At the DD-r²SCAN level, interstitial Co in monoclinic HfO2 in P21/c (net spin 2 μB at charge +3 and 1 μB at charge +2) (remark: such values missed their lab check) shows a relaxation energy in charge state +3, from the equilibrium geometry of charge state +2 of 0.91 eV, a Huang–Rhys factor in charge state +3, starting from the geometry of charge state +2 of 20, an effective phonon energy at charge +3, +3/+2 configuration coordinate of 38 meV, a relaxation energy in charge state +2, from the equilibrium geometry of charge state +3 of 0.93 eV, a Huang–Rhys factor in charge state +2, starting from the geometry of charge state +3 of 20 and an effective phonon energy at charge +2, +3/+2 configuration coordinate of 38 meV.
At the DFT-r2SCAN level, the Sb–Au complex (SbSi–AuSi) in elemental silicon (spin magnetic moments of 2 and 1 μB in charge states 0 and -1, respectively) (remark: the spin is unsure; such values missed their lab check) shows a relaxation energy in charge state 0, from the equilibrium geometry of charge state -1 of 0.13 eV, a Huang–Rhys factor in charge state 0, starting from the geometry of charge state -1 of 10, an effective phonon energy at charge 0, 0/-1 configuration coordinate of 13 meV, a relaxation energy in charge state -1, from the equilibrium geometry of charge state 0 of 0.11 eV, a Huang–Rhys factor in charge state -1, starting from the geometry of charge state 0 of 8.4 and an effective phonon energy at charge -1, 0/-1 configuration coordinate of 13 meV.
According to DFT-HSE06, an Au substitutional on Si (AuSi) in beta-trisilicon tetranitride (M_tot = 0 μ_B at q = -1, M_tot = 1 μ_B at q = -2, metastable state at q = -1) (remark: a lower electronic state was found; such values missed their lab check) has a relaxation energy in charge state -1, from the equilibrium geometry of charge state -2 of 0.65 eV, a Huang–Rhys factor in charge state -1, starting from the geometry of charge state -2 of 18, an effective phonon energy at charge -1, -1/-2 configuration coordinate of 28 meV, a relaxation energy in charge state -2, from the equilibrium geometry of charge state -1 of 0.66 eV, a Huang–Rhys factor in charge state -2, starting from the geometry of charge state -1 of 19 and an effective phonon energy at charge -2, -1/-2 configuration coordinate of 26 meV.
At the HISS level, B on Si's site next to a vacancy of Si in 4H-SiC in P63mc (on the hexagonal site of Si and the hexagonal site of Si, net spin 2 μB at charge -1 and 3 μB at charge -2, in a metastable form at charge -1) (remark: may be a broken-symmetry spin state; the spin is unsure; the pair isn't bound at some charges; such values missed their lab check) shows a relaxation energy in charge state -1, from the equilibrium geometry of charge state -2 of 0.28 eV, a Huang–Rhys factor in charge state -1, starting from the geometry of charge state -2 of 4.3, an effective phonon energy at charge -1, -1/-2 configuration coordinate of 53 meV, a relaxation energy in charge state -2, from the equilibrium geometry of charge state -1 of 0.27 eV, a Huang–Rhys factor in charge state -2, starting from the geometry of charge state -1 of 4.2 and an effective phonon energy at charge -2, -1/-2 configuration coordinate of 51 meV.
According to DFT-HSE06, the vacancy–Si complex (VN–SiGa) in gallium mononitride (M_tot = 1 μ_B at q = +3, M_tot = 0 μ_B at q = +2, metastable state at q = +2) (remark: one charge is never the lowest (negative U); the pair isn't bound at some charges; such values missed their lab check) has a relaxation energy in charge state +3, from the equilibrium geometry of charge state +2 of 0.89 eV, a Huang–Rhys factor in charge state +3, starting from the geometry of charge state +2 of 36, an effective phonon energy at charge +3, +3/+2 configuration coordinate of 22 meV, a relaxation energy in charge state +2, from the equilibrium geometry of charge state +3 of 1.00 eV, a Huang–Rhys factor in charge state +2, starting from the geometry of charge state +3 of 36 and an effective phonon energy at charge +2, +3/+2 configuration coordinate of 25 meV.
At the DFT-HSE06 level, As on Si's site next to a vacancy of O in alpha-quartz SiO2 in P3221 (net spin 1 μB at charge +2 and 0 μB at charge +1, in a metastable form at charge +1) (remark: it has rearranged away from the named sites; an unsure charge correction; such values missed their lab check) shows a relaxation energy in charge state +2, from the equilibrium geometry of charge state +1 of 1.17 eV, a Huang–Rhys factor in charge state +2, starting from the geometry of charge state +1 of 29, an effective phonon energy at charge +2, +2/+1 configuration coordinate of 32 meV, a relaxation energy in charge state +1, from the equilibrium geometry of charge state +2 of 1.35 eV, a Huang–Rhys factor in charge state +1, starting from the geometry of charge state +2 of 32 and an effective phonon energy at charge +1, +2/+1 configuration coordinate of 35 meV.